According to r2SCAN+rVV10, a surface Ru atom (bonded to 3 H and 9 Ru, and to C of the adsorbate; 0.4 Å above the adsorbate-free surface's top heavy atom) beside intact adsorbed CF2 on Ru(0001) with 1 ML of H in fcc sites (0.99 nm⁻² coverage) (remark: at best metastable, as a reacted form is lower; a bond of the surface opens) has a shortest Ru–H bond of 1.58 angstrom, a longest Ru–H bond length of 1.79 angstrom, a shortest Ru–Ru bond length of 2.64 angstrom, a longest Ru–Ru bond length of 2.93 angstrom and a substrate–adsorbate bond distance d(Ru–C) of 2.08 angstrom.